Calculated properties

formula; symmetry; case; theory; DOS near E_F (about ±0.4 eV) [states/eV per atom]
CaLa2CoBi; No. 10; Ba-for-La substitution (Ba_La), 1 of 12 replaced; DFT-PBEsol; 0.593
LaPd6Bi; P4/mmm; -; BLYP; 0.368